First-principles data

| Formula | Space group | Theory | Result |
|---|---|---|---|
| Y2Au3GaAl4 | No. 115 | PBEsol + spin-orbit coupling | plasma energy (a) 5.3 eV; plasma energy (c) 3.3 eV |
| BaPtIn2 | No. 63 | r2SCAN | plasma energy 3.8 eV; root mean square Fermi speed 0.61 ×10⁶ m/s; states of both spins at Fermi level 0.40 per eV per atom; electron phonon coupling lambda 0.36; transport electron phonon coupling 0.36; phonon energy below which half of the transport coupling lies 8.9 meV |
| Pt6Si5 | No. 11 | PBEsol | plasma energy 3.0 eV; root mean square Fermi speed 0.65 ×10⁶ m/s; states of both spins at Fermi level 0.13 per eV per atom; electron phonon coupling lambda 0.31; transport electron phonon coupling 0.36; phonon energy below which half of the transport coupling lies 8.1 meV |
| SrPdAs | No. 194 | r2SCAN | plasma energy (a) 5.7 eV; plasma energy (c) 1.1 eV |
| G-phase Zr6Ni16Ge7 | - | r2SCAN | plasma energy 1.9 eV; root mean square Fermi speed 0.20 ×10⁶ m/s; states of both spins at Fermi level 0.50 per eV per atom; electron phonon coupling lambda 0.24; transport electron phonon coupling 0.25; phonon energy below which half of the transport coupling lies 21 meV |
| V2H | No. 141 | r2SCAN | plasma energy (a) 5.5 eV; plasma energy (c) 4.5 eV |
| Lu3BC3 | No. 63 | r2SCAN | plasma energy (a) 2.1 eV; plasma energy (b) 2.0 eV; plasma energy (c) 2.1 eV |
| DyAuIn | No. 189 | r2SCAN | plasma energy (a) 1.7 eV; plasma energy (c) 5.4 eV |
| TmMgIn | P-62m | r2SCAN | plasma energy (a) 1.8 eV; plasma energy (c) 2.6 eV |
| Cu2Sb-type MnAlGe | - | PBEsol | plasma energy (carriers by spin, majority) 2.5 eV; electron phonon coupling lambda (carriers by spin, majority) 0.23; transport electron phonon coupling (carriers by spin, majority) 0.28; plasma energy (carriers by spin, minority) 1.5 eV; states at Fermi level (carriers by spin, minority) 0.59 per eV per atom; electron phonon coupling lambda (carriers by spin, minority) 1.73 |
| SrRh4As2 | P42/mnm | r2SCAN | plasma energy 3.9 eV; root mean square Fermi speed 0.43 ×10⁶ m/s; states of both spins at Fermi level 0.52 per eV per atom; electron phonon coupling lambda 0.34; transport electron phonon coupling 0.32; phonon energy below which half of the transport coupling lies 16 meV |
| TiV3Ga2C2 | No. 156 | r2SCAN | plasma energy 3.0 eV; root mean square Fermi speed 0.31 ×10⁶ m/s; states of both spins at Fermi level 0.42 per eV per atom; electron phonon coupling lambda 0.25; transport electron phonon coupling 0.28; phonon energy below which half of the transport coupling lies 32 meV |